DFT results

crystal	space group	functional	remark	result
Sr4SbBr5	Immm	r2SCAN+rVV10 shifted to the HSE06 gap	-	real part of the refractive index for E ∥ a at 589 nm 2.62; index of refraction for b-polarized light (589 nm) 2.13; n_c(589 nm) 2.15
cubic AuGaSn	F4̄3m	r²SCAN	-	rigidity modulus 13.8 GPa; modulus of elasticity 39.2 GPa; Poisson's ratio σ 0.42; calculated density 9.66 g cm⁻³; inverse volume compressibility 79.2 GPa; elastic anisotropy index Aᵁ 0.03
Li3LaAs2	P-3m1	r²SCAN	-	Bader partial charge averaged over Li sites 0.86 e; Bader partial charge averaged over La sites 1.66 e; Bader partial charge averaged over As sites -2.12 e
monoclinic AgCu₂F₈	P2₁/c	r2SCAN shifted to the HSE06 gap	-	static index of refraction (electronic only) 1.98; optical dielectric constant 3.91; index of refraction at 589 nm 2.18; static electronic birefringence 0.534; optical anisotropy Δn (589 nm) 0.702; direct absorption onset at α = 1 μm⁻¹ 2.60 eV
Sr6Sn2NSe	Fm-3m	r2SCAN+rVV10	-	ΔH_f -1.05 eV/atom
tetragonal MgIn₄	I4/m	r²SCAN	-	ΔH_f -0.05 eV/atom
cubic Sc₆Cu₇Zn₁₆	Fm3̄m	r²SCAN	-	scandium 3d occupation number per atom 2.1; DOS-weighted average of E − E_F over occupied Sc 3d states -1.58 eV; copper 3d occupation number per atom 9.8; DOS-weighted average of E − E_F over occupied Cu 3d states -3.37 eV; zinc 3d occupation number per atom 10; DOS-weighted average of E − E_F over occupied Zn 3d states -7.53 eV
AcAgHg	P-6m2	r²SCAN	-	mean Bader basin volume V_Bader of Ac 27.3 Å³; mean Bader basin volume V_Bader of Ag 26.2 Å³; mean Bader basin volume V_Bader of Hg 30.1 Å³
monoclinic MgGa₂F₆	C2/c	r²SCAN	-	E(VB) − E(VB−1) 0.81 eV
MgNbPd6	P4/mmm	r²SCAN	-	stiffness matrix element C11 236 GPa; stiffness matrix element C12 148 GPa; stiffness matrix element C13 136 GPa; stiffness matrix element C33 222 GPa; stiffness matrix element C44 100 GPa; stiffness matrix element C66 102 GPa
BaIrZnIn2	P4/mmm	r²SCAN	-	maximum ρλ over the transport axes 25.4 ×10⁻¹⁶ Ω m²; spin polarization P of the electric current 10 %
monoclinic Pd₆B	C2/c	r²SCAN	-	electronic density of states at the Fermi level N(E_F) 0.55 per eV per atom
orthorhombic CuGeON	Pmc2₁	r²SCAN	-	bulk elastic modulus 79 GPa
orthorhombic SrB₄Se₇	Pmn2₁	r²SCAN	-	E(VB) − E(VB−1) 0.00 eV
tetragonal Sr₂Pd₄InGe₃	P4̄m2	r²SCAN	metallic, and in good metals electrons carry most of the heat	K/G 3.17; compressional wave velocity 4.10 km/s; sound velocity v_T (shear mode) 1.93 km/s; mean sound velocity v_m 2.17 km/s; Debye characteristic temperature 236 K; lower limit of lattice thermal conductivity 0.59 W/m-K
LaPt2In2	P21/m	r²SCAN	-	La 5d PDOS at E_F (states/eV/La atom) 0.46; La 4f PDOS at E_F (states/eV/La atom) 0.066; Pt 5d PDOS at E_F (states/eV/Pt atom) 0.20; In 5s PDOS at E_F (states/eV/In atom) 0.042; In 5p PDOS at E_F (states/eV/In atom) 0.35